GeTe (R3m, #160), polar rhombohedral structure, [10-1-1] uniaxial tension, remaining stresses fully relaxed by r2SCAN meta-GGA -> transverse strain perpendicular to the loading direction and to [-12-10] at 7.5% tensile strain -1.0 %, transverse strain perpendicular to the loading direction and to [-12-10] at 8.8% tensile strain -1.1 %, transverse strain perpendicular to the loading direction and to [-12-10] at 10% tensile strain -1.2 %, transverse strain perpendicular to the loading direction and to [-12-10] at 12.5% tensile strain -1.3 %
(10-10) surface of β-Si3N4 terminated by NH2 (4.5 nm⁻²) and NH (4.5 nm⁻²), etch step (*N)SiF3 + HF(g) + HF(g) → *NH + HF(g) + SiF4(g) (HF breaking the last Si-N back bond, with a second HF as the proton's relay; once the site has reacted with 2 HF; the site also has a dative bond to *NH2), A_cell = 1.32 nm² by HSE06-D3(BJ)//r2SCAN+rVV10 -> computed band gap of the thin slab before the reaction step, including surface states 4.70 eV, E_HOMO − E_vac of the slab before reaction -5.64 eV, slab conduction band minimum (CBM) including surface states, relative to vacuum, before reaction -0.94 eV, computed thin-slab E_gap incl. surface states after reaction and desorption of any volatile product 4.51 eV, E_HOMO of the reacted slab (E_vac = 0, any gas product removed) -5.39 eV, E_LUMO − E_vac of the slab (after the step, any gaseous product desorbed) -0.88 eV
a Si vacancy near the interface of nitrided SiO2 on the polar faces of 4H-SiC, 3.8 Å into the 4H-SiC from interface 2, the C face, (000-1), of 4H-SiC against nitrided SiO2, at a site bonded to 4 C by TASK (remark: one site in one model; a metastable level in HSE06; the defect moves or rebonds away from this site; its rebonding leaves an atom further out short of a bond; the same calculation in HSE06 missed its lab check) -> (+1/0) charge transition level above the VBM of 4H-SiC 1.96 eV
TS1 for In-O bond breaking between InF2(H2O) and OIn(OH)2(H2O) in an In2O3 cluster model, by aqueous H2O2 with its O-O bond kept, 3 further explicit waters, etchant at 1 mol/L, a path on which the metal first binds the new group; at this point: In-O forms by ωB97M-V/SMD//B3LYP-D4 -> Wiberg bond order between the central In and the leaving O 0.38, IAO charge on the central In atom 1.63 e, IAO atomic charge on the departing O atom -0.90 e, bond order (Wiberg) of the nascent In–O bond 0.07
initially bare W(100), after adsorbing 7.5 F per nm², reaction 1/2 F2(g) → F(surface), 0.80 nm² cell by rev-vdW-DF2//r2SCAN+rVV10 (remark: r2SCAN+rVV10 missed its lab check; r2SCAN+rVV10's magnetism here may be an artefact) -> coverage-averaged reaction energy, 0 → this coverage -4.50 eV, avg. reaction energy, initial coverage 5.0 nm⁻², final coverage as stated -4.51 eV
hydroxylated MgO(111) with 13.1 bridging OH per nm², etch step *Mg + *OH + HI(g) → *Mg-I + H2O(g) (HI turning OH into H2O), A_cell = 0.91 nm² by r2SCAN+rVV10 -> E_HOMO − E_vac of the slab before reaction -3.82 eV, slab conduction band minimum (CBM) including surface states, relative to vacuum, before reaction -0.60 eV, E_HOMO of the reacted slab (E_vac = 0, any gas product removed) -5.73 eV, E_LUMO − E_vac of the slab (after the step, any gaseous product desorbed) -2.55 eV
alpha-cristobalite SiO2 (101) surface carrying 4.9 × 10¹⁴ single silanols/cm², band of the symmetric C-H stretch of CH3 bonded to N (5 modes per cell) at the reacting site after the step Zr-O-H* + Hf(NMe2)4 → Zr-O-Hf(NMe2)3* + HNMe2 (earlier: ZrCl4 binds at O-H and loses Cl as HCl, then H2O replaces the grafted group's Cl with OH, releasing HCl (three times)), 1.6 nm² per periodic cell by r2SCAN+rVV10 (remark: not checked against measurements; the product may have lower forms) -> surface-normal component of the infrared intensity per cell 190 km/mol
amorphous In-Zn-O with In:Zn = 1:3, Zn atom (bonded to 4 O at 1.87 to 2.03 Å), sample 7, generated by quenching, no defect introduced by LAK on r2SCAN geometries (remark: such values missed their lab check; a learned potential made the glass) -> ⁶⁷Zn quadrupolar coupling constant C_Q -22.7 MHz
gaseous RuO3, name: ruthenium trioxide by binary-encounter-Bethe (BEB) theory on G0W0 levels//ωB97X-D3(BJ) (remark: not checked against measurements) -> total electron-impact ionization cross section Q_ion(12 eV) 0.0983 Å², total electron-impact ionization cross section Q_ion(15 eV) 0.664 Å², total electron-impact ionization cross section Q_ion(20 eV) 2.33 Å², total electron-impact ionization cross section Q_ion(30 eV) 5.00 Å², total electron-impact ionization cross section Q_ion(50 eV) 7.63 Å², total electron-impact ionization cross section Q_ion(70 eV) 8.55 Å²
B3 AlAs, C at the As position adjacent to a missing As atom (CAs–VAs), charge 0, atom: C with 4 Al at 1.95 to 2.04 Å, part of the defect by PBEsol ΔSCF on r2SCAN geometries (remark: such values missed their lab check; one k-point can split like atoms by about 0.3 eV) -> C 1s XPS chemical shift vs. C on the As site (q = -1) 0.41 eV
an N vacancy with added H and F near the interface of Si3N4 on the polar faces of GaN, 1.4 Å into the GaN from interface 1, the Ga face, (0001), of GaN against Si3N4 by HSE06 hybrid DFT (remark: one site in one model; a metastable level; this method missed its lab check) -> +3/+2 trap level above the GaN valence band edge 2.34 eV, +2/+1 trap level above the GaN valence band edge 1.76 eV
(100)-oriented AgCl surface, reaction Ag(THF)* + Cl* → Ag vacancy + AgCl(THF)(g) at a top Ag atom (originally bonded to 4 Cl), 1.81 nm² slab cell by HSE06-D3(BJ)//r2SCAN+rVV10 (remark: not checked against measurements; the whole slab distorted, so it may not be the real surface) -> energy change on desorption of the etch product 2.58 eV
reaction HfCp2Cl2* + H* → HfCp2Cl* + HCl* on Si-terminated HfSi(210) (axes b < c < a) by harmonic transition-state theory on RPBE//rev-vdW-DF2 (remark: freeing the products takes more than this barrier; no saddle, and the path may rise further; a reactant or product has no intact minimum) -> log10 k_fwd (s⁻¹ per site, unit coverages) at 200 °C -3.3, log10 k_fwd (s⁻¹ per site, unit coverages) at 300 °C -0.4, log10 k_fwd (s⁻¹ per site, unit coverages) at 400 °C 1.7
a-InGaZnO4, In atom (with a share of the trapped electrons; neighbours O at 2.15, 2.19, 2.22 and 2.33 Å; nearest metal Ga at 2.68 Å; 4.92 Å from the defect) at an O vacancy holding one H (charge -1; as H on metal; the missing O was bonded to 1 In, 2 Ga and 1 Zn; nearest metals Zn at 1.9 Å, Ga at 1.9 Å, In at 2.5 Å, Ga at 2.9 Å and Ga at 3.1 Å) by r2SCAN meta-GGA (remark: such values missed their lab check, which had only other elements; a learned potential made the glass; it may ionize in a larger cell; metals trap two of the electrons, and in HSE06 such forms are almost never as stable as charge +1; includes a lasting rearrangement of the glass) -> ¹¹⁵In NQCC (C_Q) 162 MHz, η (EFG) 0.76
nickel interstitial in amorphous MgSiO3, charge state q = 0, lowest-energy site per supercell, averaged over supercells by r2SCAN meta-GGA (remark: this method missed its lab check; a learned potential made the glass) -> nearest-neighbour distance from Ni 1.85 Å
corundum (Al2O3), Ca at the Al position adjacent to F at the O position (CaAl–FO), charge +1, spin 1/2, about C1 symmetry, nucleus: Al with 6 O at 1.80 to 2.03 Å, 2.0 Å from the atom with the most spin by r2SCAN on HSE06 geometries (remark: the isotropic part lacks core polarization) -> ²⁷Al isotropic hyperfine coupling constant -12.4 MHz, b(²⁷Al) = (A∥ − A_iso)/2 -0.53 MHz